Computed values

According to DFT (r2SCAN), triclinic HfAmSrBaO6 (space group P-1, #2) has a mean atoms-in-molecules (AIM) charge on Ba of 1.56 e, a mean atoms-in-molecules (AIM) charge on Sr of 1.63 e, a mean atoms-in-molecules (AIM) charge on Am of 2.31 e, a mean atoms-in-molecules (AIM) charge on Hf of 2.68 e and a mean atoms-in-molecules (AIM) charge on O of -1.36 e.

According to r2SCAN+U, monoclinic Al2NiTeO6 (space group C2/c, #15) has a mean atoms-in-molecules (AIM) charge on Ni of 1.36 e, a mean atoms-in-molecules (AIM) charge on Al of 2.56 e, a mean atoms-in-molecules (AIM) charge on Te of 2.44 e and a mean atoms-in-molecules (AIM) charge on O of -1.49 e.